Calculated properties

[DFT-r2SCAN] non-crystalline InGaZnO₄ formed by cooling at 3 kelvin per picosecond, Ga atom (bonded to 5 O; 2.14 Å from the defect) at an O vacancy (charge +2; the missing O was bonded to 3 Ga; nearest metals Ga at 1.7 Å, Ga at 2.1 Å, Ga at 2.7 Å, Ga at 2.7 Å and In at 3.3 Å) (remark: not checked against measurements; a learned potential made the glass; includes a lasting rearrangement of the glass; without the cell's charged background, about 0.2 eV higher per unit of positive charge; with the core hole its sign may differ): initial-state Ga 1s core-level shift (CLS) from the mean Ga binding energy in the defect-free film = 0.11 eV, initial-state chemical shift of the Ga 1s XPS binding energy from the same atom's defect-free value = 0.02 eV
[DFT-r2SCAN] amorphous In-Ga-Zn oxide (In:Ga:Zn = 2:1:3), Ga atom (bonded to 5 O; 3.49 Å from the defect) at interstitial H (charge -1; as H on metal; nearest metals Zn at 1.6 Å, Zn at 1.7 Å, In at 2.9 Å, In at 3.1 Å and Zn at 3.3 Å) (remark: not checked against measurements; a learned potential made the glass; usually not the lowest form at this charge; without the cell's charged background, about 0.2 eV higher per unit of positive charge; with the core hole its sign may differ): initial-state Ga 1s core-level shift (CLS) from the mean Ga binding energy in the defect-free film = -0.25 eV, initial-state chemical shift of the Ga 1s XPS binding energy from the same atom's defect-free value = -0.16 eV
[DFT-r2SCAN] indium gallium oxide (amorphous, 1 In per 1 Ga), Ga atom (bonded to 5 O; 3.80 Å from the defect) at interstitial H (charge -1; as H on metal; nearest metals In at 1.8 Å, Ga at 2.1 Å, In at 2.3 Å, Ga at 3.3 Å and In at 3.4 Å) (remark: not checked against measurements; a learned potential made the glass; usually not the lowest form at this charge; without the cell's charged background, about 0.2 eV higher per unit of positive charge; with the core hole its sign may differ): initial-state Ga 1s core-level shift (CLS) from the mean Ga binding energy in the defect-free film = -0.23 eV, initial-state chemical shift of the Ga 1s XPS binding energy from the same atom's defect-free value = -0.04 eV
[DFT-r2SCAN] gallium zinc oxide (amorphous, 5 Ga per 1 Zn), Ga atom (bonded to 5 O; 2.75 Å from the defect) at interstitial H (charge -1; as a hydroxyl; nearest metals Ga at 2.5 Å, Ga at 2.6 Å, Ga at 2.6 Å, Ga at 2.7 Å and Ga at 2.8 Å) (remark: not checked against measurements; a learned potential made the glass; metals trap two of the electrons, and in HSE06 such forms are almost never as stable as charge +1; without the cell's charged background, about 0.2 eV higher per unit of positive charge; with the core hole its sign may differ): initial-state Ga 1s core-level shift (CLS) from the mean Ga binding energy in the defect-free film = 0.40 eV, initial-state chemical shift of the Ga 1s XPS binding energy from the same atom's defect-free value = 0.38 eV
[DFT-r2SCAN] gallium zinc oxide (amorphous, 2 Ga per 1 Zn), Ga atom (bonded to 4 O and 1 H; to 5 O without the defect; 1.79 Å from the defect) at an O vacancy holding one H (charge +1; as H on metal; the missing O was bonded to 3 Ga; nearest metals Ga at 1.8 Å, Ga at 2.0 Å, Ga at 2.3 Å, Zn at 3.2 Å and Ga at 3.3 Å) (remark: not checked against measurements; a learned potential made the glass; without the cell's charged background, about 0.2 eV higher per unit of positive charge; with the core hole its sign may differ): initial-state Ga 1s core-level shift (CLS) from the mean Ga binding energy in the defect-free film = 0.76 eV, initial-state chemical shift of the Ga 1s XPS binding energy from the same atom's defect-free value = 0.47 eV
[DFT-r2SCAN] a-InGaZnO (In:Ga:Zn = 2:1:1), Ga atom (bonded to 4 O; 3.70 Å from the defect) at interstitial H (charge -1; as H on metal; nearest metals Ga at 1.9 Å, In at 2.0 Å, Zn at 2.5 Å, In at 3.0 Å and In at 3.1 Å) (remark: not checked against measurements; a learned potential made the glass; usually not the lowest form at this charge; without the cell's charged background, about 0.2 eV higher per unit of positive charge; with the core hole its sign may differ): initial-state Ga 1s core-level shift (CLS) from the mean Ga binding energy in the defect-free film = -0.17 eV, initial-state chemical shift of the Ga 1s XPS binding energy from the same atom's defect-free value = -0.30 eV
[DFT-r2SCAN] a-InGaZnO (In:Ga:Zn = 2:3:1), Ga atom (bonded to 5 O; 3.97 Å from the defect) at an O vacancy holding two H (charge 0; as two H on metals; the missing O was bonded to 1 In and 2 Ga; nearest metals Ga at 1.8 Å, In at 2.1 Å, Ga at 2.5 Å, Zn at 3.3 Å and Ga at 3.4 Å) (remark: not checked against measurements; a learned potential made the glass; with the core hole its sign may differ): initial-state Ga 1s core-level shift (CLS) from the mean Ga binding energy in the defect-free film = -0.36 eV, initial-state chemical shift of the Ga 1s XPS binding energy from the same atom's defect-free value = -0.04 eV
[DFT-r2SCAN] a-InGaZnO (In:Ga:Zn = 1:3:6), Ga atom (neighbours O at 1.86, 1.90 and 1.91 Å; H at 1.59 Å; nearest metal Zn at 2.90 Å; 1.59 Å from the defect) at an O vacancy holding two H (charge +2; as one H on metal and a hydroxyl; the missing O was bonded to 1 Ga and 3 Zn; nearest metals Ga at 1.8 Å, Zn at 2.1 Å, Zn at 2.3 Å, Zn at 2.8 Å and Zn at 3.3 Å) (remark: not checked against measurements; a learned potential made the glass; the structure isn't a minimum in HSE06; without the cell's charged background, about 0.2 eV higher per unit of positive charge; with the core hole its sign may differ): initial-state Ga 1s core-level shift (CLS) from the mean Ga binding energy in the defect-free film = 0.59 eV, initial-state chemical shift of the Ga 1s XPS binding energy from the same atom's defect-free value = 0.28 eV
[DFT-r2SCAN] a-InGaZnO (In:Ga:Zn = 2:1:2), Ga atom (bonded to 4 O; to 5 O without the defect; 3.04 Å from the defect) at interstitial H (charge -1; as H on metal; nearest metals Ga at 1.7 Å, In at 1.9 Å, In at 3.0 Å, Ga at 3.0 Å and In at 3.2 Å) (remark: not checked against measurements; a learned potential made the glass; usually not the lowest form at this charge; without the cell's charged background, about 0.2 eV higher per unit of positive charge; with the core hole its sign may differ): initial-state Ga 1s core-level shift (CLS) from the mean Ga binding energy in the defect-free film = 0.27 eV, initial-state chemical shift of the Ga 1s XPS binding energy from the same atom's defect-free value = 0.30 eV
[DFT-r2SCAN] a-InGaZnO (In:Ga:Zn = 1:3:2), Ga atom (bonded to 4 O; 3.41 Å from the defect) at interstitial H (charge -1; as H on metal; nearest metals Zn at 1.7 Å, Zn at 1.7 Å, Ga at 2.8 Å, Ga at 3.0 Å and Ga at 3.4 Å) (remark: not checked against measurements; a learned potential made the glass; usually not the lowest form at this charge; without the cell's charged background, about 0.2 eV higher per unit of positive charge; with the core hole its sign may differ): initial-state Ga 1s core-level shift (CLS) from the mean Ga binding energy in the defect-free film = 0.15 eV, initial-state chemical shift of the Ga 1s XPS binding energy from the same atom's defect-free value = 0.01 eV
[DFT-r2SCAN] a-InGaZnO (In:Ga:Zn = 1:1:4), Ga atom (bonded to 4 O; 3.74 Å from the defect) at interstitial H (charge -1; as H on metal; nearest metals In at 1.8 Å, Ga at 2.4 Å, Zn at 2.6 Å, Zn at 2.7 Å and Ga at 3.3 Å) (remark: not checked against measurements; a learned potential made the glass; usually not the lowest form at this charge; without the cell's charged background, about 0.2 eV higher per unit of positive charge; with the core hole its sign may differ): initial-state Ga 1s core-level shift (CLS) from the mean Ga binding energy in the defect-free film = -0.60 eV, initial-state chemical shift of the Ga 1s XPS binding energy from the same atom's defect-free value = -0.07 eV
[DFT-r2SCAN] gallium zinc oxide (amorphous, 1 Ga per 1 Zn), Ga atom (bonded to 4 O; 3.73 Å from the defect) at an O vacancy holding one H (charge -1; as H on metal; the missing O was bonded to 2 Ga and 1 Zn; nearest metals Ga at 1.9 Å, Zn at 1.9 Å, Ga at 2.4 Å, Zn at 3.2 Å and Ga at 3.3 Å) (remark: not checked against measurements; a learned potential made the glass; metals trap two of the electrons, and in HSE06 such forms are almost never as stable as charge +1; without the cell's charged background, about 0.2 eV higher per unit of positive charge; with the core hole its sign may differ): initial-state Ga 1s core-level shift (CLS) from the mean Ga binding energy in the defect-free film = 0.14 eV, initial-state chemical shift of the Ga 1s XPS binding energy from the same atom's defect-free value = 0.04 eV